Calculated properties

DFT-PBEsol run on CuSn2V (P4/mmm, tetragonal) (remark: not the ground state; doubtful) finished: single-crystal elastic constant C13 = 98.85 GPa, single-crystal elastic constant C33 = 166.1 GPa, single-crystal elastic constant C44 = 27.43 GPa, VRH Poisson's ratio = 0.400, longitudinal wave velocity of the polycrystalline aggregate = 4.072 km/s, S-wave velocity of the polycrystalline material = 1.665 km/s
DFT (LDA) run on α-N (Pa-3) finished: ΔE relative to P63/mmc = -10.88 meV per atom
DFT (LDA) run on Al3GaP2Sb2 (Amm2, orthorhombic) finished: calculated direct gap E_g,dir = 0.411 eV
PET-OMat-S (machine-learned potential) run on Al5As2NP2 (R3m, rhombohedral) finished: volume per atom = 19.7 A^3/atom